1. PtSbSe (Pmn21): LAK density of states N(E) averaged over approximately E_F ± 0.2 eV 0.480 states/eV per atom
2. Ge2 W1 (I4/mmm), under biaxial strain of +1% in the (001) plane: r²SCAN+rVV10 density of states N(E) averaged over approximately E_F ± 0.2 eV 0.182 states/eV per atom, Fermi-surface average of v_F 4.552 10⁵ m/s, strain energy E_s 4.003 meV per atom, average in-plane normal stress (+ tensile, − compressive) 4.279 GPa
3. BaPtAuGe2 (I-4m2): LDA density of states N(E) averaged over approximately E_F ± 0.2 eV 0.588 states/eV per atom
4. Ti2RhC (P63/mmc), on the lattice of V2RhC: HSEsol+SOC density of states N(E) averaged over approximately E_F ± 0.2 eV 0.297 states/eV per atom
5. Ag1 Cu4 Zr1 (F4̄3m): HISS density of states N(E) averaged over approximately E_F ± 0.2 eV 0.390 states/eV per atom
6. Ti4GaSi (I422): HSE06 density of states N(E) averaged over approximately E_F ± 0.2 eV 0.468 states/eV per atom
7. In1 Ni1 Zr2 (P4/mmm): r2SCAN (remark: doubtful) density of states N(E) averaged over approximately E_F ± 0.2 eV 0.995 states/eV per atom
8. Ge1 Sn1 Sr2 Zn2 (P6̄m2), in the Ba₂Zn₂GeSn lattice: PBEsol (remark: doubtful) density of states N(E) averaged over approximately E_F ± 0.2 eV 0.301 states/eV per atom, Drude ħω_p (rms average over x, y and z) 2.199 eV, intraband plasma energy for polarisation parallel to the basal plane 2.582 eV, ħω_p,c 1.080 eV
9. Cr7 Mo1 (I4/mmm), under biaxial strain of +2% in the (001) plane: PBEsol density of states N(E) averaged over approximately E_F ± 0.2 eV 0.754 states/eV per atom, strain energy E_s 16.31 meV per atom, average in-plane normal stress (+ tensile, − compressive) 10.68 GPa
10. Ag1 Nb4 Pd1 (Cmmm): optB88-vdW density of states N(E) averaged over approximately E_F ± 0.2 eV 0.598 states/eV per atom
11. Pd1 V1 (P4/mmm): LDA density of states N(E) averaged over approximately E_F ± 0.2 eV 0.901 states/eV per atom, Fermi-surface average of v_F 3.944 10⁵ m/s, Hill shear modulus 114.0 GPa, isotropic Young's modulus in the Voigt–Reuss–Hill (VRH) scheme 295.0 GPa, second-order elastic constant C11 464.1 GPa, second-order elastic constant C12 83.50 GPa
12. MoAgPt (I4mm), on the lattice of MoRhPt: r2SCAN density of states N(E) averaged over approximately E_F ± 0.2 eV 0.487 states/eV per atom, Fermi-surface average of v_F 5.836 10⁵ m/s, Drude ħω_p (rms average over x, y and z) 5.725 eV, intraband plasma energy for polarisation parallel to the basal plane 6.201 eV, direction-averaged ρλ 9.809 10⁻¹⁶ Ω m², ρλ perpendicular to the c-axis 8.448 10⁻¹⁶ Ω m²
13. Al5 Ir1 (Pmmm), +2.4% biaxial (010) strain at constant perpendicular cell length: r2SCAN density of states N(E) averaged over approximately E_F ± 0.2 eV 0.345 states/eV per atom, strain energy E_s 15.40 meV per atom, average in-plane normal stress (+ tensile, − compressive) 6.482 GPa
14. In5 La1 Rh1 (P4/mmm): HSE06 density of states N(E) averaged over approximately E_F ± 0.2 eV 0.309 states/eV per atom
15. Ge1 Si1 W1 (Fdd2): PBEsol density of states N(E) averaged over approximately E_F ± 0.2 eV 0.403 states/eV per atom, Hill shear modulus 101.3 GPa, isotropic Young's modulus in the Voigt–Reuss–Hill (VRH) scheme 261.7 GPa, Drude ħω_p (rms average over x, y and z) 3.468 eV, direction-averaged ρλ 18.52 10⁻¹⁶ Ω m², Poisson's ratio ν_H in the Hill approximation 0.291
16. Co1 Mo1 Nb2 (P4/mmm), under uniaxial strain of +3.6% in the [001] direction: r2SCAN density of states N(E) averaged over approximately E_F ± 0.2 eV 0.647 states/eV per atom, Fermi-surface average of v_F 3.836 10⁵ m/s, spin polarization P close to the Fermi level 47.68 %, max. atomic spin moment m_s 1.633 μ_B, strain energy E_s 15.44 meV per atom, axial stress under uniaxial loading (tensile positive) 8.425 GPa